At the DFT (PBEsol) level, a kink in a step parallel to the [011] direction on the (100) facet of Al (aluminium) (space group Fm-3m, #225) (unreconstructed, from the vicinal (29 -5 3) surface with kinks 11.4 Å apart and terraces 10.3 Å wide) shows an E_kink(unrelaxed) − E_kink(relaxed) of 39 meV and an excess broken bonds per kink over a straight step (bond length ≤ 3.41 Å) of 1. According to DFT (PBEsol), a kink on the close-packed B-type step (triangular microfacet) on the (111) surface of Rh (elemental rhodium) (space group Fm-3m, #225) (unreconstructed, from the vicinal (17 19 9) surface with kinks 12.0 Å apart and terraces 7.7 Å wide) has an E_kink(unrelaxed) − E_kink(relaxed) of 16 meV and an excess broken bonds per kink over a straight step (bond length ≤ 3.20 Å) of 1.